## bare m-ZrO₂(1̄11) surface, surface O atom (bonded to O and 3 Zr; 2.4 Å below the adsorbate-free surface's top heavy atom) beside reacted XeF2 (split into Xe (on Zr) and 2 × F (on Zr)), 0.75 nm⁻² coverage
r2SCAN on r2SCAN+rVV10 geometries results
remark: other products may be lower
ground-state QTAIM charge of O: -0.76 e
final-state partial charge on O from Bader analysis, including the charge of the core hole: -0.45 e

## wurtzite BeO, Sb-on-Be substitution (SbBe), dopant-favourable growth limit, (Δμ_Sb, Δμ_Be) = (0, -3.61) eV with respect to the elements
r2SCAN with HSE06 band edges results
remark: not converged with the cell's size; not checked against measurements
formation energy at the VBM for charge state +1: 2.80 eV
formation energy at the VBM for charge state 0: 8.88 eV
formation energy at the VBM for charge state -1: 15.60 eV
formation energy at the VBM for charge state -2: 23.22 eV
defect formation energy E^f for a mid-gap Fermi level: 7.58 eV

## otherwise H-saturated Si(001)(2×1), reaction PH3(g) → PH2* + H* (dissociative adsorption) at the two atoms of one dimer (bare Si and bare Si), 2.36 nm² slab cell
rev-vdW-DF2//r2SCAN+rVV10 results
remark: not checked against measurements
adsorption energy prior to reaction, negative for binding: -0.98 eV
energy of reaction, from isolated reactants to product: -2.28 eV

## a free-standing (-201) film of 6 cation layers cut from θ (C2/m) Al2O3, indexed on a 11.8 × 2.9 × 5.6 Å cell, bare
one-shot HSE06 on r2SCAN+rVV10 orbitals and geometries results
remark: this method missed its lab check; the k-mesh can miss a band edge
mean bulk-based ionization potential (IP) of the top and bottom surfaces: 9.10 eV

## clean (0001) facet of Ru, tetrakis(dimethylamido)hafnium adsorbed on a full inhibitor layer of methanethiol (bound by MeSH → CH3S* + ½ H2; 6.3 per nm²), less one molecule per cell,, cell footprint 1.57 nm², gas pressure set to 10 Pa
transition-state theory on optB88-vdW//r2SCAN+rVV10 results
remark: not checked against measurements; the inhibitors move aside, over an unknown barrier; with estimated vibrations
log10 of the equilibrium fractional coverage of the molecular (non-dissociated) precursor state at 250 °C, ignoring its reactions: -13.4

## amorphous In-Ga-Zn oxide (In:Ga:Zn = 5:1:3), O atom (bonded to 2 In and 2 Zn; 2.99 Å from the defect) at interstitial H (charge -1; as H on metal; nearest metals In at 1.8 Å, Ga at 2.0 Å, Ga at 2.6 Å, Zn at 2.8 Å and In at 3.4 Å)
r²SCAN results
remark: not checked against measurements; a learned potential made the glass; usually not the lowest form at this charge; without the cell's charged background, about 0.2 eV higher per unit of positive charge; with the core hole its sign may differ
initial-state O 1s binding energy relative to the average for oxygen in the defect-free film: -0.10 eV
O 1s binding energy shift without final-state effects, relative to the same atom in the absence of the defect: 0.09 eV

## clean (110) surface of RuAl, surface Al atom (bonded to 6 Ru and 4 Al, and to B of the adsorbate; level with the adsorbate-free surface's top heavy atom) beside intact adsorbed BH3, 1.00 nm⁻² coverage
RPBE ΔSCF on r2SCAN+rVV10 geometries results
remark: its lab check passed, but had no case like this; partly dissociated, with a bond stretched by over 18%
XPS chemical shift of Al 2p3/2 from the substrate component: 0.28 eV

## AlH(CH₃)Cl on Al-terminated gamma-TiAl(110)
rev-vdW-DF2 results
adsorbate Al–Cl bond length: 2.38 Å
adsorbate Al–H bond length: 1.80 Å

## amorphous In-Ga-Zn oxide (In:Ga:Zn = 1:2:1), O atom (bonded to 1 In and 2 Ga at 1.83 to 2.18 Å), defect-free, quenched sample 3
r²SCAN results
remark: such values missed their lab check; a learned potential made the glass
¹⁷O quadrupolar coupling constant C_Q: 5.25 MHz
quadrupolar asymmetry parameter η_Q: 0.30

## the gas-phase dissociative electron attachment e⁻ + GaMe(SiMe3) → GaMe + SiMe3⁻
CCSD(T)//ωB97X-D3(BJ) results
remark: not checked against measurements
thermochemical reaction threshold ΔE(0 K): 0.30 eV

## one Mo atom on a free-standing trigonal-prismatic (1H) WSe₂ monolayer missing two adjacent Se atoms from its upper face
r2SCAN+rVV10 results
remark: not checked against measurements; the top is a crossing of two electronic states; from below, a trap on the path costs more to leave; assumes that the spin changes freely
penetration barrier from above, relative to the landing site: 3.53 eV
out-of-plane diffusion barrier across the sheet from the bottom side, from the landing site: 0.24 eV

## bare TiN(100), surface Ti atom (bonded to 5 N, and to O of the adsorbate; 0.5 Å above the adsorbate-free surface's top heavy atom) beside the adsorbed product of the step RuO4 → RuO3* + O*, coverage 0.86 per nm²
RPBE ΔSCF on r2SCAN+rVV10 geometries results
remark: its lab check passed, but had no case like this; may be in another magnetic state; the product may have lower forms
XPS chemical shift of Ti 2p3/2 from the substrate component: 0.05 eV